Computed values

MEAM (force field) gives aluminum nitride ((0001) plane strained biaxially by -1.5%) an E_strain of 5.451 meV/atom and a ⟨σ∥⟩ (tension positive) of -5.719 GPa.